Computed values

r²SCAN+U gives Ca$_{3}$Mn$_{2}$Ir$_{2}$O$_{12}$ in P1 a Mn spin moment magnitude (with SOC) of 2.92 μ_B, an Ir spin moment magnitude (with SOC) of 0.76 μ_B and a total spin magnetization with SOC of 2.40 μB per formula unit.
r²SCAN+U+rVV10 predicts that KTlFe$_{2}$Cl$_{8}$ in C2/m has a Fe spin moment magnitude (with SOC) of 3.90 μ_B.
r2SCAN predicts that Y$_{5}$Fe$_{2}$Au in I4/mcm has an Y spin moment magnitude (with SOC) of 0.24 μ_B, a Fe spin moment magnitude (with SOC) of 2.41 μ_B and a total spin magnetization with SOC of 1.96 μB per formula unit.
r2SCAN gives Rb$_{2}$Np$_{3}$RuO$_{12}$ in R$\bar{3}$m a Np spin moment magnitude (with SOC) of 0.94 μ_B, a Ru spin moment magnitude (with SOC) of 1.11 μ_B and a total spin magnetization with SOC of 2.95 μB per formula unit.
r²SCAN+U gives SrCuHg$_{2}$F$_{8}$ in P$\bar{1}$ a Cu spin moment magnitude (with SOC) of 0.78 μ_B and a total spin magnetization with SOC of 1.00 μB per formula unit.
r2SCAN predicts that NiPt$_{8}$ in I4/mmm has a Ni spin moment magnitude (with SOC) of 1.09 μ_B, a Pt spin moment magnitude (with SOC) of 0.18 μ_B and a total spin magnetization with SOC of 2.40 μB per formula unit.
r2SCAN predicts that NiRh$_{2}$Pt$_{5}$ in Fmmm has a Ni spin moment magnitude (with SOC) of 1.06 μ_B, a Rh spin moment magnitude (with SOC) of 0.94 μ_B, a Pt spin moment magnitude (with SOC) of 0.36 μ_B and a total spin magnetization with SOC of 4.54 μB per formula unit.
r²SCAN+U predicts that Na$_{3}$PuO$_{4}$ in Cmmm has a Pu spin moment magnitude (with SOC) of 2.52 μ_B.
r2SCAN predicts that Li$_{3}$U$_{3}$VSe$_{8}$ in R$\bar{3}$m has a U spin moment magnitude (with SOC) of 2.16 μ_B, a V spin moment magnitude (with SOC) of 2.38 μ_B and a total spin magnetization with SOC of 9.68 μB per formula unit.
r²SCAN+rVV10 gives K$_{2}$Np$_{2}$VS$_{6}$ in C2/m a Np spin moment magnitude (with SOC) of 2.92 μ_B, a V spin moment magnitude (with SOC) of 2.23 μ_B and a total spin magnetization with SOC of 8.73 μB per formula unit.
r2SCAN predicts that VPd$_{2}$Pt$_{6}$ in C2/m has a V spin moment magnitude (with SOC) of 1.27 μ_B.
r2SCAN gives CrIrBe$_{4}$ in F$\bar{4}$3m a Cr spin moment magnitude (with SOC) of 2.75 μ_B, an Ir spin moment magnitude (with SOC) of 0.18 μ_B and a total spin magnetization with SOC of 3.00 μB per formula unit.
r2SCAN predicts that Na$_{3}$CeSb$_{2}$S$_{6}$ in C2/m has a Ce spin moment magnitude (with SOC) of 0.99 μ_B and a total spin magnetization with SOC of 0.99 μB per formula unit.
r2SCAN gives Ti$_{2}$Co$_{2}$Pt$_{2}$ZnAl in P$\bar{4}$m2 a Co spin moment magnitude (with SOC) of 1.66 μ_B.
r²SCAN+U predicts that K3MnRe2O9 in P-3m1 has a Mn spin moment magnitude (with SOC) of 4.16 μ_B, a Re spin moment magnitude (with SOC) of 0.13 μ_B and a total spin magnetization with SOC of 4.11 μB per formula unit.
r2SCAN gives TiTaFe$_{2}$ in P4/mmm a Ti spin moment magnitude (with SOC) of 0.68 μ_B, a Ta spin moment magnitude (with SOC) of 0.38 μ_B, a Fe spin moment magnitude (with SOC) of 1.44 μ_B and a total spin magnetization with SOC of 1.08 μB per formula unit.
r²SCAN+U predicts that FeAm$_{3}$O$_{6}$ in Cmc2$_{1}$ has a Fe spin moment magnitude (with SOC) of 3.64 μ_B, an Am spin moment magnitude (with SOC) of 5.14 μ_B and a total spin magnetization with SOC of 12.54 μB per formula unit.
r²SCAN+rVV10 predicts that Tl$_{2}$CaNpS$_{4}$ in P2/m has a Np spin moment magnitude (with SOC) of 2.78 μ_B.
r²SCAN+U+rVV10 predicts that PbMn$_{2}$I$_{8}$ in C2/m has a Mn spin moment magnitude (with SOC) of 4.47 μ_B.
r2SCAN predicts that LiYbP$_{4}$O$_{12}$ in C2/c has an Yb spin moment magnitude (with SOC) of 0.88 μ_B and a total spin magnetization with SOC of 0.91 μB per formula unit.
r2SCAN gives Mn$_{5}$Pt$_{6}$Ga in Immm a Mn spin moment magnitude (with SOC) of 4.02 μ_B and a total spin magnetization with SOC of 4.26 μB per formula unit.
r²SCAN+U predicts that CoSbF$_{5}$ in C2/c has a Co spin moment magnitude (with SOC) of 2.61 μ_B.
r²SCAN+rVV10 gives Ag$_{2}$PdAuCl$_{6}$ in P1 an Au spin moment magnitude (with SOC) of 0.37 μ_B.
r2SCAN gives CuCrHfS4 in Cm a Cr spin moment magnitude (with SOC) of 2.73 μ_B.